{"compound": "CdZn7P16", "space_group": "Pc", "system": "(010) surface", "method": "band alignment in G0W0 (on r2SCAN's bands)", "IP (G0W0) [eV]": 5.29, "G0W0 electron affinity of the most stable surface [eV]": 3.19}
{"compound": "Li2TlCa4InO8(20-1) surface", "space_group": "P2", "method": "band alignment in G0W0 (on r2SCAN's bands)", "remark": "a learned potential puts a cut that couldn't be used 0.39 J/m² lower", "IP (G0W0) [eV]": 6.51, "depth of the G0W0 quasiparticle conduction band edge below the vacuum level [eV]": 2.74, "G0W0 valence band offset (hole barrier) from rutile TiO2 [eV]": -1.66, "lowest carrier injection barrier from rutile-phase TiO2 in one-shot GW [eV]": -1.66, "electron barrier height Φe from rutile-phase TiO2 for the most stable surface in G0W0 [eV]": 2.05}
{"compound": "NbVO5", "space_group": "Pnma", "system": "(100) surface", "method": "band alignment in G0W0 (on r2SCAN's bands)", "IP (G0W0) [eV]": 9.45, "depth of the G0W0 quasiparticle conduction band edge below the vacuum level [eV]": 5.93}
{"compound": "MgB12C2(101) surface", "space_group": "Imma", "method": "band alignment in G0W0 (on r2SCAN's bands)", "remark": "about 0.6 eV less on a face of like energy", "IP (G0W0) [eV]": 6.77, "G0W0 electron affinity of the most stable surface [eV]": 3.60}
{"compound": "Ti2O3(HF)(OH)F·2H2O(001) surface", "space_group": "P-1", "method": "band alignment in G0W0 (on r2SCAN's bands)", "IP (G0W0) [eV]": 9.37, "G0W0 electron affinity of the most stable surface [eV]": 4.63}
{"compound": "CsAl5Sb4Te2(001) surface", "space_group": "I-4m2", "method": "band alignment in G0W0 (on r2SCAN's bands)", "IP (G0W0) [eV]": 2.49, "G0W0 electron affinity of the most stable surface [eV]": 0.37}
{"compound": "Fr2O", "space_group": "R-3m", "system": "(0001) surface", "method": "band alignment in G0W0 (on r2SCAN's bands)", "IP (G0W0) [eV]": 2.89, "depth of the G0W0 quasiparticle conduction band edge below the vacuum level [eV]": 1.14}
{"compound": "Nb2O5(110) surface", "space_group": "Pbam", "method": "band alignment in G0W0 (on r2SCAN's bands)", "remark": "about 0.8 eV more on a face of like energy", "IP (G0W0) [eV]": 7.39, "G0W0 electron affinity of the most stable surface [eV]": 4.43, "lab value": "Nb2O5 (phase not stated): ionisation energy = 7.79 eV, electron affinity = 4.25 eV (from conduction band minimum versus vacuum)"}
{"compound": "PtBr2F2(110) surface", "space_group": "Cmmm", "method": "band alignment in G0W0 (on r2SCAN's bands)", "IP (G0W0) [eV]": 8.12, "G0W0 electron affinity of the most stable surface [eV]": 6.19}
{"compound": "Bi2O2(SO3)", "space_group": "P1", "system": "(11-1)-oriented surface", "method": "band alignment in G0W0 (on r2SCAN's bands)", "remark": "a learned potential puts a cut that couldn't be used 0.10 J/m² lower; the crystal distorts in a learned potential", "IP (G0W0) [eV]": 7.83, "depth of the G0W0 quasiparticle conduction band edge below the vacuum level [eV]": 4.19, "E_CBM − E(H⁺/H₂) at pH 7 (G0W0, vacuum energy scale) [eV]": -0.17, "G0W0 driving force for oxygen evolution at pH 7 [eV]": 2.58, "lower of the G0W0 driving forces for HER and OER on the most stable facet at pH 7 [eV]": -0.17}
{"compound": "Zn3SnO2F6(100) surface", "space_group": "P2/m", "method": "band alignment in G0W0 (on r2SCAN's bands)", "IP (G0W0) [eV]": 10.50, "G0W0 electron affinity of the most stable surface [eV]": 4.79}
{"compound": "BiScO4(101) surface", "space_group": "P2/c", "method": "band alignment in G0W0 (on r2SCAN's bands)", "remark": "about 1.3 eV less on a face of like energy", "IP (G0W0) [eV]": 8.02, "G0W0 electron affinity of the most stable surface [eV]": 5.30}